An O atom (bonded to 1 In and 2 Ga; 2.63 Å from the defect) at an O vacancy (charge +2; the missing O was bonded to 2 Ga and 1 Zn; nearest metals Zn at 1.6 Å, Ga at 2.3 Å, Ga at 2.3 Å, Ga at 2.6 Å and Ga at 3.2 Å) in InGaZnO4 (amorphous) was studied in LAK on r2SCAN geometries (remark: such values missed their lab check; a learned potential made the glass), where its oxygen-17 quadrupolar coupling C_Q equals 4.26 MHz.